Calculated properties

- In<sub>4</sub>Au<sub>4</sub>La<sub>3</sub> in Immm: DFT (r2SCAN) absorption of a small sphere in water (400 to 700 nm) 16 μm²/μm³, absorption of a small sphere in water (700 to 1350 nm) 5.8 μm²/μm³
- NiPSe<sub>3</sub> in R-3: r2SCAN+rVV10 shifted to the HSE06 gap computed onset above band gap 0.09 eV, onset of direct absorption at 10 per μm 2.56 eV, direct absorption at 589 nm 0.00 per μm, efficiency of an ideal solar cell 0.5 μm thick by direct absorption 12.0 %
- ReK<sub>2</sub>OCl<sub>5</sub> in Pnma: r2SCAN+rVV10 bulk modulus 20 GPa
- Cr4UC4 in I4/m: DFT (r2SCAN) formation energy -0.14 eV/atom
- BaPaNbO6 in P-31c: DFT (r2SCAN) field gradient Vzz (Nb) 0.84 ×10²¹ V/m², field gradient's asymmetry (Nb) 0.00, quadrupole coupling size (Nb) 6.53 MHz, highest NQR line (Nb) 1.09 MHz, field gradient Vzz (O) -1.02 ×10²¹ V/m², field gradient's asymmetry (O) 0.80
- ordered BaSr<sub>1.5</sub>Ca<sub>0.5</sub>MgSi<sub>2</sub>O<sub>8</sub> in P3m1: DFT (r2SCAN) field gradient Vzz (Ca) -2.83 ×10²¹ V/m², field gradient's asymmetry (Ca) 0.00, quadrupole coupling size (Ca) 2.79 MHz, highest NQR line (Ca) 0.597 MHz
- RhInMgO<sub>4</sub> in P4<sub>1</sub>22: DFT (r2SCAN) electrons per atom (filled shells, In 5s) 0.6, band centre from the valence band top (filled shells, In 5s) -6.25 eV, electrons per atom (filled shells, In 5p) 0.7, band centre from the valence band top (filled shells, In 5p) -4.86 eV, electrons per atom (filled shells, Rh 4d) 7.3, band centre from the valence band top (filled shells, Rh 4d) -2.22 eV
- La5Sn2NTe in P4/mmm: r2SCAN+rVV10 (remark: metallic, and in good metals electrons carry most of the heat) bulk over shear modulus 2.35, longitudinal sound speed 3.91 km/s, transverse sound speed 2.04 km/s, mean sound speed 2.28 km/s, Debye temperature 215 K, minimum lattice thermal conductivity 0.45 W/(m K)